Calculated properties

Sr2ZrGeO6 (space group R-3), Cu interstitial; the study of a defect (r2SCAN, against HSE06's band edges); defect's formation energy in mid-gap, under the growth that favours it: 4.25 eV; mid-gap cost of interstitial Cu from its element: 4.25 eV
Mg2Zn7Sn2TeO16 (space group C222_1), Li incorporated on the Zn sublattice; the study of a defect (r2SCAN, against HSE06's band edges, with one trapped carrier's self-interaction removed); defect's formation energy in mid-gap, under the growth that favours it: 0.91 eV